DFT (PBE) predicts that the ordered Mg0.5Zn0.5Se (110) surface (P4/mmm, No. 123) (13.6 Å film) (remark: doubtful: the k-mesh, or the interpolation on it, may be too coarse) has a vacuum work function of 5.01 eV. DFT (PBE) gives the (100) surface of LuNi2B2C (I4/mmm) (6.9 Å film) a vacuum work function of 4.17 eV. DFT (PBEsol) gives the CsCl-type VFe (110) surface (8.0 Å film) a vacuum work function of 4.60 eV. BLYP gives a sheet of TiSnS2Se2 (Pm, No. 6) (2 layers) a vacuum work function of 5.54 eV. DFT (r2SCAN) gives a sheet of ordered Hf0.5Ti0.5SSe (P2/m, No. 10) (2 layers) a vacuum work function of 5.65 eV. In experiments on ZrN (Fm-3m), the work function is 3.9 eV. revPBE gives the (001) surface of rock-salt ZrN (Fm-3m) (4.6 Å film) a vacuum work function of 2.41 eV. In experiments on Cr (Im-3m), the work function is 4.51 eV (mean of literature values). DFT (PBEsol) gives the Cr (001) surface (Im-3m, No. 229) (5.6 Å film) (remark: doubtful) a vacuum work function of 4.19 eV. DFT (PBEsol) gives the (100) surface plane of vanadium rhenium silicide VReSi4 (C2/m, No. 12) (15.4 Å film) a vacuum work function of 4.53 eV.